Computed values

Q: What does ωB97M-V//ωB97X-D3(BJ) give for the gas-phase dissociative ionization e⁻ + BH(NMe2)2 → BH(NMe2) + NMe2⁺ + 2 e⁻ (remark: not checked against measurements; a ground state's spin is unsure; the ion is taken intact, though it has a lower isomer)?
A: The thermochemical onset at 0 K is 13.68 eV.

Task: estimate the r2SCAN ΔSCF on HSE06 geometries result for a Zr atom (bonded to 7 O at 2.01 to 2.40 Å; 3.0 Å into the amorphous ZrO2 from the interface) in a stack of amorphous SiO2 capped with amorphous ZrO2 (remark: atoms' shifts narrowly missed their lab check; one small model of the interface).
Answer: Zr 3d XPS peak shift towards higher binding energy from the average position inside the amorphous ZrO2 -0.16 eV

Q: What does DFT (r2SCAN) give for wurtzite-type Al0.67Sc0.33N with zinc substituted on 8.33% and hafnium on 8.33% of the cation sites (stress-free, one quasi-random Al24Sc16Hf4Zn4N48 cell) (remark: the same calculation in r2SCAN+rVV10 missed its lab check; functionals disagree widely)?
A: The k_t² is 27.8 %.

Task: estimate the DFT (r2SCAN) result for Ga2S3 (monolayer, structure type α-In2Se3) (at +1% biaxial strain, uniform polarization reversal at fixed lattice) (remark: not checked against measurements).
Answer: switching barrier 54.07 meV per 5-atom cell

Task: estimate the DD-RSH-CAM result for a sulfur dopant on a selenium site (SSe) in cristobalite-like germanium diselenide (I-42d) (remark: this charge state isn't settled).
Answer: d_NN(S–Ge) at q = 0 2.23 Å, displacement of S from the lattice site in charge state 0 0.14 Å, d_NN(S–Ge) at q = -2 2.23 Å and displacement of S from the lattice site in charge state -2 0.20 Å

Q: What does r2SCAN+rVV10 give for ZrO2 (Pca2₁) doped with Te at 6.25% of the cation sublattice (stress-free, one quasi-random Zr30Te2O64 cell) (remark: not checked against measurements)?
A: The orientationally averaged ε_∞ is 5.18.

Task: estimate the r2SCAN-D4//ωB97X-D3(BJ) result for gaseous Mn(CO)4⁻ (triplet, anion of: tetracarbonylmanganese) (remark: the singlet is spin-contaminated, so the true gap is probably about twice this).
Answer: E(singlet) − E(triplet) 0.19 eV

Task: estimate the r2SCAN+rVV10 result for a C atom (in C4H12N2Sn; bonded to 3 H and N; one of 4 alike) of the adsorbed product of the step O-H* + O-Sn(NMe2)3* → (O)2Sn(NMe2)2* + HNMe2 (earlier: Sn(NMe2)4 binds at O-H and loses NMe2 as HNMe2) on OH-terminated amorphous SiO2 (4.1 OH nm⁻²) (coverage 0.69 per nm²) (remark: one small patch, and a learned potential made the glass; the surface is metastable, as it has a lower form; the product may have lower forms).
Answer: length of the shortest carbon–hydrogen bond 1.09 Å, longest C–H bond length 1.10 Å, bond length d(C-N) 1.46 Å and perpendicular height above the outermost heavy atom of the adsorbate-free substrate 2.8 Å

Q: What does PBEsol on r2SCAN+rVV10 geometries give for a freestanding (110)-oriented tetragonal HfO2 (P42/nmc) thin film with a thickness of 6 cation layers (indexed on a 3.6 × 3.6 × 5.2 Å cell, with 2 × (O replaced by NH) on each face per 26 Å² cell) (remark: not checked against measurements; it may have no barrier to the lower form; the bare film was held to its symmetry; only metastable)?
A: The E_sub per O replaced by NH (referenced to the clean slab, NH3 consumed, H2O formed, negative if favored) is 0.932 eV.

Q: What does DFT (r2SCAN) give for a Ga atom (neighbours O at 1.89, 1.90 and 1.99 Å; nearest metal Ga at 2.97 Å; 1.96 Å from the defect) with the most spin in its sphere at an O vacancy holding one H (charge 0; as H on metal; the missing O was bonded to 2 Ga and 1 Zn; nearest metals Ga at 1.9 Å, Ga at 2.0 Å, Zn at 2.3 Å, Ga at 3.2 Å and Ga at 3.3 Å) in amorphous Ga-Zn mixed oxide with a molar Ga-to-Zn ratio of 5:1 (remark: not checked against measurements; a learned potential made the glass; it may ionize in a larger cell; this method's Ga and In couplings were 30 to 70% too small in two measured radicals; the isotropic part lacks core polarization; this form is never the stable one in HSE06)?
A: The isotropic hyperfine coupling a_iso of gallium-69 is 4788 MHz, the principal ⁶⁹Ga hyperfine coupling constant of smallest magnitude is 4706 MHz, the intermediate-magnitude principal value of the ⁶⁹Ga hyperfine tensor is 4707 MHz and the ⁶⁹Ga hyperfine tensor eigenvalue of greatest magnitude is 4951 MHz.

Q: What does DFT (r2SCAN) give for the P21/c monoclinic phase of ZrO2 with Ba dopants at 9.38% of cation sites and charge-neutralizing O vacancies at 4.69% of sites (stress-free, one quasi-random Zr29Ba3O61 cell) (remark: not checked against measurements)?
A: The orientationally averaged ε_∞ is 4.74.

Q: What does HSE06+D3(BJ)//r2SCAN+rVV10 give for a 4-atom aluminum cluster supported on hydroxylated α-Al2O3(0001) bearing 15.3 bridging OH per square nanometre (lowest form found, unreacted with the surface) (remark: the same calculation in r2SCAN+rVV10 missed its lab check; may include a change of the surface itself)?
A: The average adatom–adatom binding energy per atom of the cluster, isolated-adatom reference (positive = attractive) is 0.83 eV, the binding energy per atom relative to free atoms (positive = bound) is 2.27 eV and the E_2 + E_2 − E_N (adsorbed clusters, N the total number of atoms) is 2.50 eV.

Task: estimate the DFT (PBEsol) result for interstitial F in a stack of monoclinic HfO2(001) between TaC(001) electrodes (2.3 Å from the electrode's outer plane at interface 1, 7.5×10¹³ per cm²) (remark: one site in one model).
Answer: defect-to-electrode electron transfer (Bader charge analysis) -0.43 and Bader partial charge of F -0.79 e

Q: What does hybrid DFT (HSE06) give for interstitial tantalum (Ta_i) in w-aluminum nitride?
A: The d_NN(Ta–N) at q = +5 is 1.96 Å, the d_NN(Ta–N) at q = +3 is 2.07 Å, the d_NN(Ta–N) at q = +2 is 2.18 Å, the d_NN(Ta–N) at q = +1 is 2.19 Å, the d_NN(Ta–N) at q = 0 is 2.26 Å and the d_NN(Ta–N) at q = -1 is 2.00 Å.

Task: estimate the rev-vdW-DF2 result for Ti on P's site in free-standing monolayer phosphorene (remark: such values missed their lab check).
Answer: donor level (1+/0) above E_v -0.31 eV, donor level (1+/0) below E_c 1.09 eV, ε(+1/0) vs. vacuum -5.46 eV, acceptor level (0/1-) above E_v 0.93 eV, acceptor level (0/1-) below E_c -0.15 eV and ε(0/-1) vs. vacuum -4.22 eV

Task: estimate the DFT (r2SCAN) result for an O atom (bonded to 3 Zn; 3.13 Å from the defect) at interstitial H (charge -1; as H on metal; nearest metals Ga at 1.6 Å, Zn at 2.0 Å, Zn at 2.8 Å, Zn at 2.9 Å and Zn at 3.1 Å) in amorphous Ga-Zn oxide (Ga:Zn = 1:5) (remark: not checked against measurements; a learned potential made the glass; usually not the lowest form at this charge; includes a lasting rearrangement of the glass; without the cell's charged background, about 0.2 eV higher per unit of positive charge; with the core hole its sign may differ).
Answer: initial-state oxygen 1s core-electron binding energy minus its mean value in the film without defects -0.51 eV and initial-state O 1s core-level shift (CLS) from the same atom's binding energy in the pristine structure 0.00 eV